First-principles data

[transition-state theory on HSE06-D3(BJ)//r2SCAN+rVV10] amorphous HfO2 surface bearing 6.7 OH groups per nm², tetrakis(dimethylamido)hafnium adsorbed on a full inhibitor layer of benzoic acid (bound by PhCOOH + OH* → C7H5O2* + H2O; 5.0 per nm²), less one molecule per cell,, in-plane cell area 1.19 nm² (remark: not checked against measurements; one patch of a glass that a learned potential made; with estimated vibrations): Arrhenius parameter E_a of molecular desorption at 250 °C = 0.69 eV, log10 of the first-order rate constant for molecular desorption in s⁻¹ at 150 °C = 10.9, log10 of the first-order rate constant for molecular desorption in s⁻¹ at 250 °C = 12.5
[transition-state theory on r2SCAN+rVV10] bare W(110) slab, bis(acetylacetonato)dioxomolybdenum adsorbed on a full inhibitor layer of (dimethylamino)trimethylsilane (bound by SiMe3(NMe2) → SiC5H14N* + ½ H2; 2.0 per nm²), in-plane cell area 1.48 nm² (remark: not checked against measurements; the inhibitors move aside, over an unknown barrier; with estimated vibrations): Arrhenius parameter E_a of molecular desorption at 250 °C = 2.81 eV, log10 of the desorption prefactor of the molecularly adsorbed species in s⁻¹ at 250 °C = 22.9, log10 of the first-order rate constant for molecular desorption in s⁻¹ at 150 °C = -10.6, log10 of the first-order rate constant for molecular desorption in s⁻¹ at 250 °C = -4.2, log10 of the first-order rate constant for molecular desorption in s⁻¹ at 350 °C = 0.2
[transition-state theory on ωB97M-V//r2SCAN+rVV10] amorphous SiO2 with 4.1 OH per nm², carrying the product of O-H* + Ru(acac)2(CO)2 → O-Ru(acac)(CO)2* + Hacac, H2 adsorbed, in-plane cell area 1.45 nm² (remark: not checked against measurements; one patch of a glass that a learned potential made; the precursor's own reaction is doubtful; the slab has a lower form): Arrhenius parameter E_a of molecular desorption at 250 °C = 0.68 eV, log10 of the first-order rate constant for molecular desorption in s⁻¹ at 150 °C = 7.4, log10 of the first-order rate constant for molecular desorption in s⁻¹ at 250 °C = 9.0, log10 of the first-order rate constant for molecular desorption in s⁻¹ at 350 °C = 10.0, log10 of the first-order rate constant for molecular desorption in s⁻¹ at 450 °C = 10.8
[transition-state theory on optB88-vdW//r2SCAN+rVV10] bare Ru(0001) slab, tricarbonyl(trimethylenemethane)ruthenium adsorbed on a full inhibitor layer of acetone (bound by acetone → C3H5O* + ½ H2; 4.4 per nm²), in-plane cell area 1.57 nm² (remark: not checked against measurements; it binds more strongly between the inhibitors; rates may be too high at low temperature; with estimated vibrations): Arrhenius parameter E_a of molecular desorption at 250 °C = 0.73 eV, log10 of the first-order rate constant for molecular desorption in s⁻¹ at 150 °C = 8.8, log10 of the first-order rate constant for molecular desorption in s⁻¹ at 250 °C = 10.5, log10 of the first-order rate constant for molecular desorption in s⁻¹ at 350 °C = 11.6
[transition-state theory on optB88-vdW//r2SCAN+rVV10] clean TiN(100) surface, tricarbonyl(trimethylenemethane)ruthenium adsorbed on a full inhibitor layer of 1,2-ethanedithiol (bound by ethanedithiol → C2H5S2* + ½ H2; 3.4 per nm²), less one molecule per cell,, in-plane cell area 1.78 nm² (remark: not checked against measurements; the reference layer relaxed to a lower form; with estimated vibrations): Arrhenius parameter E_a of molecular desorption at 250 °C = 1.02 eV, log10 of the first-order rate constant for molecular desorption in s⁻¹ at 150 °C = 7.2, log10 of the first-order rate constant for molecular desorption in s⁻¹ at 250 °C = 9.6, log10 of the first-order rate constant for molecular desorption in s⁻¹ at 350 °C = 11.1
[transition-state theory on rev-vdW-DF2//r2SCAN+rVV10] bare Cu(111), bis(acetylacetonato)dicarbonylruthenium adsorbed on a full inhibitor layer of butanethiol (bound by BuSH → C4H9S* + ½ H2; 6.1 per nm²), less one molecule per cell,, 1.48 nm² cell (remark: not checked against measurements; with estimated vibrations): Arrhenius parameter E_a of molecular desorption at 250 °C = 0.68 eV, log10 of the first-order rate constant for molecular desorption in s⁻¹ at 150 °C = 10.6, log10 of the first-order rate constant for molecular desorption in s⁻¹ at 250 °C = 12.2